First-principles data

| compound | space group | functional | lowest optical phonon at the zone centre (negative if imaginary) [cm⁻¹] |
|---|---|---|---|
| Y2RhSn intermetallic | P21/m, no. 11 | PET-MAD-S 1.6 (machine-learned potential) | 61.33 |